Simulation summary

LAK gives CaMg2PBi (P3m1, trigonal) (ε_biax = +3.6% in the (11-20) plane) (remark: doubtful) an electron effective mass of 0.15 electron masses.

PBE predicts that PtCs2C2 (P-3m1, trigonal) (ε_biax = -2.25% in the (10-10) plane) has an electron effective mass of 0.29 electron masses.

LDA gives Al2InScAs4 (P3m1, trigonal) (ε_biax = +1.5% in the (0001) plane) an electron effective mass of 0.79 electron masses.

PBE gives silicon pyrophosphate (P6_3/m, hexagonal) an electron effective mass of 0.54 electron masses.

LDA predicts that CsO3Cl (Pmn2_1, orthorhombic) (ε_biax = +3% in the (100) plane) has an electron effective mass of 1.31 electron masses.

rev-vdW-DF2 gives Sn3CdO4 (P4mm, tetragonal) an electron effective mass of 0.95 electron masses.

PBEsol gives ZnCd3Te2Se2 (Cmm2, orthorhombic) (uniaxial strain ∥ [010]: +1.5%) an electron effective mass of 0.06 electron masses.

PBEsol predicts that Al2Ga3InN6 (Cm, monoclinic) (uniaxial strain ∥ [100]: -1%) has an electron effective mass of 0.19 electron masses.

PBEsol gives germanium dioxide (Fddd, orthorhombic) an electron effective mass of 0.40 electron masses.

LDA gives AlY3O6 (Cm, monoclinic) an electron effective mass of 0.47 electron masses.

PBEsol gives γ-Si3N4 (Fd-3m) an electron effective mass of 0.38 electron masses. In experiments on Si3N4 (amorphous), the electron mass is 0.5 m_e (film, approximate value).

PBE predicts that HfSSe (R3m, rhombohedral) has an electron effective mass of 0.27 electron masses.